Calculated properties

According to DFT-r2SCAN, Ba2AuCu (R3m) (+2.4% uniaxial strain along [1-100], other dimensions held) has a lowest zone-center optical phonon frequency (negative if imaginary) of 43.99 1/cm.
According to r2SCAN+D3(BJ), BeMgCd2Se4 (P-42m) has a ΔE_f of -0.92 eV/atom.
At the DFT-HSE06 level, ScInAl2N4 (P-4m2) (at 2.5 GPa) shows a theoretical energy gap of 3.20 eV.
At the DFT-HSE06 level, TiAl2Si (I4/mmm) shows a Θ_D (elastic) of 687.3 K.
At the DFT-HSE06 level, K2ThSb2 (P-3m1) shows a bulk modulus K of 19 GPa.
According to DFT-r2SCAN, orthorhombic lanthanum gallate (+1.5% biaxial strain in the (001) plane, other dimensions held) has a mean nearest-neighbour distance of 2.083 Å, a shortest Ga–neighbor distance in the first coordination shell of 1.993 Å and a largest Ga–ligand distance in the first coordination shell of 2.013 Å.
According to rVV10, LiSe3S5 (P1) has a bulk modulus K of 26 GPa.
According to DFT-HSE06, NbCoAg (P6_3/mmc) (remark: doubtful) has a ΔE_f of 0.31 eV/atom.